| formula | symmetry | case | theory | remark | result | observed |
|---|---|---|---|---|---|---|
| rock-salt ZrN | Fm-3m | neutral H interstitial, 32-atom cell, N-rich | PET-OMat-S (machine-learned potential) | - | formation energy E_f 1.35 eV | - |
| TlSe (101) | #140 | d_slab = 10.3 Å | LAK | - | ionization energy 5.20 eV | - |
| Al10AgCuNb2Ta2 | #139 | neutral Al_Nb, 32-atom cell, chemical potentials of the pure elements | DFT-PBE | - | formation energy E_f 1.12 eV | - |
| InAlN2 | #156 | - | GW (G₀W₀@PBE) | - | theoretical energy band gap 1.75 eV | Al0.5In0.5N (alloy, wurtzite, P63mc): optical gap = 2.56 eV (film, sputtered on sapphire, degenerate n-type 10^20-10^21 cm-3, Burstein-Moss shifted) |
| AlInS3 (11-20) | #161 | d_slab = 6.4 Å | DFT-PBE | - | conduction band minimum below the vacuum level 4.94 eV | - |
| PbTaPCl | #156 | sheet, 2 layers thick | rSCAN | doubtful | work function φ 3.93 eV | - |
| Mg3Cd | - | (111) film, about 8 Å thick, with Bi for the outermost Cd | DFT (LDA) | - | work function φ 4.03 eV | - |
| Hf2CN (010) | #59 | d_slab = 6.8 Å | DFT-PBEsol | - | ⟨dNN⟩ 2.217 Å; film thickness measured between the outermost atomic centers 4.638 Å; shortest interatomic distance 2.148 Å | - |